Simulation summary

r²SCAN+rVV10 with HSE06 band edges predicts that a W atom occupying a Cd lattice site (WCd) in wurtzite CdS (in the growth that favours it most, with chemical potentials relative to the elements of 0 eV for W and -0.2 eV for Cd) (remark: not checked against measurements) has an E_f(q = +2, E_F = E_VBM) of 0.03 eV, an E_f(q = +1, E_F = E_VBM) of 1.82 eV and an E_form (E_F at midgap) of 2.26 eV.
r²SCAN+rVV10 with HSE06 band edges gives an As atom occupying a Se lattice site (AsSe) in ordered GeSe₀.₇₅S₀.₂₅ in P-1 (an ordered alloy, on the 2i site with 3 Ge neighbours at a mean 2.57 Å, in the growth that favours it most, with chemical potentials relative to the elements of -0.16 eV for As and -0.48 eV for Se) (remark: not checked against measurements) an E_f(q = +1, E_F = E_VBM) of 1.26 eV, an E_f(q = 0, E_F = E_VBM) of 1.21 eV, an E_f(q = -1, E_F = E_VBM) of 1.27 eV and an E_form (E_F at midgap) of 0.54 eV.
r²SCAN with HSE06 band edges predicts that a Si atom occupying a Ga lattice site (SiGa) in GaInZnO₄ in R3m (in the growth that favours it most, with chemical potentials relative to the elements of -3.15 eV for Si and -0.8 eV for Ga) (remark: not checked against measurements) has an E_f(q = +1, E_F = E_VBM) of -1.95 eV and an E_form (E_F at midgap) of -0.43 eV.
r²SCAN with HSE06 band edges gives a P atom occupying a Ti lattice site (PTi) in tetragonal perovskite TiBaO₃ (in the growth that favours it most, with chemical potentials relative to the elements of -0.32 eV for P and -2.32 eV for Ti) (remark: the perfect host is probably unstable at 0 K; not checked against measurements) an E_f(q = +1, E_F = E_VBM) of -0.82 eV, an E_f(q = -1, E_F = E_VBM) of 6.53 eV and an E_form (E_F at midgap) of 0.83 eV.
r²SCAN with HSE06 band edges gives a Pt atom occupying a Ga lattice site (PtGa) in zincblende GaAs in F-43m (in the growth that favours it most, with chemical potentials relative to the elements of -0.94 eV for Pt and -0.48 eV for Ga) (remark: not checked against measurements) an E_f(q = 0, E_F = E_VBM) of 2.35 eV, an E_f(q = -1, E_F = E_VBM) of 3.11 eV, an E_f(q = -2, E_F = E_VBM) of 4.29 eV and an E_form (E_F at midgap) of 2.35 eV.
r²SCAN+rVV10 with HSE06 band edges gives a Ta interstitial (Taᵢ) in 2H-MoS₂ (in the growth that favours it most, with chemical potentials relative to the elements of -0.97 eV for Ta) (remark: a lower state may be missing; not checked against measurements) an E_f(q = +3, E_F = E_VBM) of 2.67 eV, an E_f(q = +2, E_F = E_VBM) of 2.92 eV, an E_f(q = +1, E_F = E_VBM) of 3.88 eV and an E_form (E_F at midgap) of 4.40 eV.
r²SCAN+rVV10 with HSE06 band edges + a hydrogenic model with r²SCAN's band mass gives a Ge atom occupying an Al lattice site (GeAl) in ordered In₀.₇₅Al₀.₂₅As in P-43m (an ordered alloy, in the growth that favours it most, with chemical potentials relative to the elements of 0 eV for Ge and -1.1 eV for Al) (remark: not checked against measurements) an E_f(q = 0, E_F = E_VBM) of 0.66 eV.
HSE gives a Mo atom occupying a Ti lattice site (MoTi) in TiZrPb₂O₆ in R3m (with the pure elements as reservoirs) (remark: a hybrid suits this metal reservoir poorly; not checked against measurements) an E_f(q = -2, E_F = E_VBM) of 9.94 eV.
r²SCAN with HSE06 band edges predicts that a F atom occupying a P lattice site (FP) in cubic AlP (in the growth that favours it most, with chemical potentials relative to the elements of -5.17 eV for F and -1.49 eV for P) (remark: not checked against measurements) has an E_f(q = +2, E_F = E_VBM) of 0.38 eV, an E_f(q = +1, E_F = E_VBM) of 1.57 eV, an E_f(q = 0, E_F = E_VBM) of 2.79 eV and an E_form (E_F at midgap) of 2.67 eV.
r²SCAN with HSE06 band edges gives Bi on Ga's site in GaAl7N8 in Cm (an ordered alloy, in the growth that favours it most, with chemical potentials relative to the elements of 0 eV for Bi and -0.27 eV for Ga) (remark: the defect may not keep this charge in a larger cell; not checked against measurements) an E_f(q = -3, E_F = E_VBM) of 21.25 eV.
r²SCAN+rVV10 with HSE06 band edges predicts that interstitial Cl in zinc-blende GaSb in F-43m (in the growth that favours it most, with chemical potentials relative to the elements of -1.68 eV for Cl) (remark: an unsure finite-size correction; a lower state may be missing; not checked against measurements) has an E_f(q = -1, E_F = E_VBM) of 2.97 eV.
r²SCAN with HSE06 band edges gives a Ce atom occupying a Ti lattice site (CeTi) in rutile TiO₂ in P4₂/mnm (in the growth that favours it most, with chemical potentials relative to the elements of -9.02 eV for Ce and -7.76 eV for Ti) (remark: not checked against measurements) an E_f(q = +2, E_F = E_VBM) of 1.78 eV, an E_f(q = 0, E_F = E_VBM) of 1.83 eV and an E_form (E_F at midgap) of 1.83 eV.
r²SCAN with HSE06 band edges gives a C atom occupying an Al lattice site (CAl) in 2H-AlN (in the growth that favours it most, with chemical potentials relative to the elements of 0 eV for C and -2.23 eV for Al) (remark: not checked against measurements) an E_f(q = +1, E_F = E_VBM) of 2.04 eV, an E_f(q = 0, E_F = E_VBM) of 5.91 eV, an E_f(q = -1, E_F = E_VBM) of 10.02 eV and an E_form (E_F at midgap) of 4.84 eV.
r²SCAN with HSE06 band edges predicts that Sb on Zr's site in ZrO2 in P42/nmc (in the growth that favours it most, with chemical potentials relative to the elements of -0.57 eV for Sb and -7.24 eV for Zr) (remark: not checked against measurements) has an E_f(q = +1, E_F = E_VBM) of -2.50 eV, an E_f(q = 0, E_F = E_VBM) of 1.51 eV, an E_f(q = -1, E_F = E_VBM) of 4.67 eV and an E_form (E_F at midgap) of 0.35 eV.
r²SCAN with HSE06 band edges predicts that a Ta interstitial (Taᵢ) in cubic CaF₂ (in the growth that favours it most, with chemical potentials relative to the elements of 0 eV for Ta) (remark: a lower state may be missing; an unsure finite-size correction; not checked against measurements) has an E_f(q = +4, E_F = E_VBM) of -14.14 eV, an E_f(q = +3, E_F = E_VBM) of -10.82 eV, an E_f(q = +2, E_F = E_VBM) of -5.11 eV and an E_form (E_F at midgap) of 3.35 eV.
r²SCAN with HSE06 band edges gives interstitial Ni in GeSi3 in P-4m2 (an ordered alloy, in the growth that favours it most, with chemical potentials relative to the elements of -1.05 eV for Ni) (remark: a lower state may be missing; the defect may not keep this charge in a larger cell; not checked against measurements) an E_f(q = +2, E_F = E_VBM) of 2.43 eV, an E_f(q = +1, E_F = E_VBM) of 2.01 eV and an E_f(q = -1, E_F = E_VBM) of 3.30 eV.
r²SCAN with HSE06 band edges predicts that a La atom occupying an Al lattice site (LaAl) in Al₂MgO₄ spinel in Fd-3m (in the growth that favours it most, with chemical potentials relative to the elements of -1.4 eV for La and -0.17 eV for Al) (remark: not converged with the cell's size; not checked against measurements) has an E_f(q = 0, E_F = E_VBM) of 4.46 eV and an E_form (E_F at midgap) of 4.46 eV.
r²SCAN with HSE06 band edges predicts that a S atom occupying an O lattice site (SO) in ordered Hf₀.₅Zr₀.₅O₂ in P2₁ (an ordered alloy, on the 2a site with 2 Zr + 1 Hf + 1 O neighbours at a mean 2.21 Å, in the growth that favours it most, with chemical potentials relative to the elements of -0.11 eV for S and -2.95 eV for O) (remark: not checked against measurements) has an E_f(q = +3, E_F = E_VBM) of -2.07 eV, an E_f(q = +2, E_F = E_VBM) of -1.39 eV, an E_f(q = +1, E_F = E_VBM) of 0.76 eV, an E_f(q = 0, E_F = E_VBM) of 2.29 eV and an E_form (E_F at midgap) of 2.29 eV.
r²SCAN+rVV10 with HSE06 band edges gives a Hf atom occupying an As lattice site (HfAs) in α-As₂Te₃ (on the 4i site with 6 Te neighbours at a mean 2.87 Å, in the growth that favours it most, with chemical potentials relative to the elements of -2.98 eV for Hf and 0 eV for As) (remark: not converged with the cell's size; not checked against measurements) an E_f(q = -1, E_F = E_VBM) of 1.73 eV.
r²SCAN with HSE06 band edges gives a B interstitial (Bᵢ) in B-Nb₂O₅ (in the growth that favours it most, with chemical potentials relative to the elements of -1.87 eV for B) (remark: a lower state may be missing; not checked against measurements) an E_f(q = +3, E_F = E_VBM) of -8.89 eV and an E_form (E_F at midgap) of -2.80 eV.
r²SCAN with HSE06 band edges predicts that an O atom occupying a P lattice site (OP) in zincblende BP in F-43m (in the growth that favours it most, with chemical potentials relative to the elements of -4.06 eV for O and -0.7 eV for P) (remark: a lower state may be missing; not checked against measurements) has an E_f(q = -1, E_F = E_VBM) of 6.41 eV.
r²SCAN+rVV10 with HSE06 band edges + a polaron self-interaction correction predicts that a La atom occupying a Ge lattice site (LaGe) in cristobalite-like GeSe₂ in I-42d (in the growth that favours it most, with chemical potentials relative to the elements of -5.53 eV for La and -0.32 eV for Ge) (remark: not converged with the cell's size; not checked against measurements) has an E_f(q = 0, E_F = E_VBM) of 2.74 eV.
HSE predicts that a Mn atom occupying a Ga lattice site (MnGa) in α-Ga₂O₃ (with the pure elements as reservoirs) (remark: not converged with the cell's size; a hybrid suits this metal reservoir poorly; not checked against measurements) has an E_f(q = +2, E_F = E_VBM) of -2.56 eV.
r²SCAN with HSE06 band edges gives a Fe atom occupying a Si lattice site (FeSi) in beta-Si₃N₄ (in the growth that favours it most, with chemical potentials relative to the elements of 0 eV for Fe and -1.6 eV for Si) (remark: not converged with the cell's size; the defect may not keep this charge in a larger cell; not checked against measurements) an E_f(q = +2, E_F = E_VBM) of 2.99 eV.
r²SCAN with HSE06 band edges gives a Cr interstitial (Crᵢ) in macedonite (TiPbO₃) (in the growth that favours it most, with chemical potentials relative to the elements of -2.1 eV for Cr) (remark: a lower state may be missing; not checked against measurements) an E_f(q = +3, E_F = E_VBM) of -2.08 eV, an E_f(q = +2, E_F = E_VBM) of -1.16 eV, an E_f(q = +1, E_F = E_VBM) of 1.84 eV and an E_form (E_F at midgap) of 1.89 eV.
r²SCAN with HSE06 band edges + a hydrogenic model with r²SCAN's band mass predicts that Sb on Si's site in zinc-blende GeSi in F-43m (in the growth that favours it most, with chemical potentials relative to the elements of 0 eV for Sb and 0 eV for Si) (remark: not checked against measurements) has an E_f(q = 0, E_F = E_VBM) of 1.24 eV.
r²SCAN with HSE06 band edges gives interstitial Ru in zinc-blende ZnSe in F-43m (in the growth that favours it most, with chemical potentials relative to the elements of 0 eV for Ru) (remark: a lower state may be missing; the defect may not keep this charge in a larger cell; an unsure finite-size correction; not checked against measurements) an E_f(q = +3, E_F = E_VBM) of 2.06 eV.
r²SCAN with HSE06 band edges predicts that interstitial Zn in cubic Y2O3 in Ia-3 (in the growth that favours it most, with chemical potentials relative to the elements of 0 eV for Zn) (remark: a lower state may be missing; not checked against measurements) has an E_f(q = +2, E_F = E_VBM) of -3.85 eV, an E_f(q = +1, E_F = E_VBM) of 0.64 eV, an E_f(q = 0, E_F = E_VBM) of 4.56 eV, an E_f(q = -1, E_F = E_VBM) of 9.48 eV and an E_form (E_F at midgap) of 1.80 eV.
r²SCAN with HSE06 band edges predicts that an In atom occupying a Ge lattice site (InGe) in α-quartz GeO₂ (in the growth that favours it most, with chemical potentials relative to the elements of -3.2 eV for In and -3.08 eV for Ge) (remark: not converged with the cell's size; an unsure finite-size correction; not checked against measurements) has an E_f(q = +3, E_F = E_VBM) of -0.98 eV.
HSE predicts that Ga on Bi's site in Aurivillius-phase SrBi2Ta2O9 in Cmc21 (with the pure elements as reservoirs) (remark: a lower state may be missing; not checked against measurements) has an E_f(q = -2, E_F = E_VBM) of 6.58 eV.
r²SCAN with HSE06 band edges + a polaron self-interaction correction gives a Gd atom occupying a Si lattice site (GdSi) in low quartz (SiO₂) (in the growth that favours it most, with chemical potentials relative to the elements of -8.32 eV for Gd and -6.86 eV for Si) (remark: not converged with the cell's size; the guest's 4f shell is frozen; not checked against measurements) an E_f(q = 0, E_F = E_VBM) of 4.03 eV.
r²SCAN+rVV10 with HSE06 band edges predicts that a C atom occupying a Te lattice site (CTe) in alpha-Bi₂Te₃ (on the 6c site with 3 Bi + 2 Te neighbours at a mean 3.36 Å, in the growth that favours it most, with chemical potentials relative to the elements of 0 eV for C and -0.45 eV for Te) (remark: not checked against measurements) has an E_f(q = -1, E_F = E_VBM) of 5.06 eV, an E_f(q = -2, E_F = E_VBM) of 5.48 eV and an E_form (E_F at midgap) of 4.63 eV.